We ran DFT (PBEsol) on YbNiC2 (Amm2, No. 38) and found that its lattice parameter a is 3.493 angstrom, its b-axis length is 4.483 angstrom and its lattice parameter c is 5.911 angstrom. We ran r2SCAN meta-GGA on Ti2N2S (P6_3/mmc, No. 194) and found that its lattice parameter a is 3.393 angstrom and its lattice parameter c is 12.11 angstrom. We ran HSE06 hybrid DFT on Se substituting for Ge in Ge2N2O (Cm) (1 in 12) and found that its lattice parameter a is 5.744 angstrom, its b-axis length is 9.463 angstrom, its lattice parameter c is 5.118 angstrom, its average of the 4 shortest interatomic distances from the doping site is 1.929 angstrom and its lattice volume change on a per-atom basis is -0.158 %. When ScInGa2N4 (C2/m) is calculated with r2SCAN meta-GGA, the lattice parameter a is 10.31 angstrom, the b-axis length is 3.134 angstrom and the lattice parameter c is 5.372 angstrom. When Al7P6As (R3m, No. 160) is calculated with r2SCAN meta-GGA, the lattice parameter a is 3.894 angstrom and the lattice parameter c is 66.77 angstrom. When Zr substituting for Sc (site 1 of 3) in MgSc3Pt2 (Pmc21) (1 in 12) is calculated with r2SCAN meta-GGA, the lattice parameter a is 4.433 angstrom, the b-axis length is 8.155 angstrom, the lattice parameter c is 6.644 angstrom, the average of the 3 shortest interatomic distances from the doping site is 2.819 angstrom and the lattice volume change on a per-atom basis is 0.012 %. We ran r2SCAN meta-GGA on SrSnF6 (R-3, No. 148) and found that its lattice parameter a is 6.160 angstrom and its lattice parameter c is 15.17 angstrom. We ran r2SCAN meta-GGA on gallium replacing manganese in Ca2MnSe3 (Cmcm, No. 63) (1 in every 6 substituted) and found that its lattice parameter a is 4.107 angstrom, its b-axis length is 13.34 angstrom, its lattice parameter c is 11.30 angstrom, its average of the 4 shortest interatomic distances from the doping site is 2.527 angstrom and its lattice volume change on a per-atom basis is -0.262 %.